Computed values

## Ag5BiO4 (P21/c)
DFT (r2SCAN) results
bulk modulus B0: 60 GPa

## Ca₂SnO₄ (Pbam)
DFT (r2SCAN) results
formation enthalpy: -2.73 eV/atom